Simulation summary

formula & system & method & remark & surface stress σs parallel to the 3.19 Å side of the cell (+ tensile, − compressive) [N/m] & surface stress f⊥ (perpendicular to the 3.19 Å cell edge, positive for tension) [N/m] & magnitude of the surface stress fxy (x along the 3.19 Å cell edge) [N/m] \\
\hline
free-standing (100) film of 4 cation layers cut from body-centred tetragonal (P42/mnm) GaN & clean slab, indexed to a 5.5 × 5.5 × 3.2 Å bulk cell & r2SCAN+rVV10 & not checked against measurements & -1.34 & -1.39 & 0.00 \\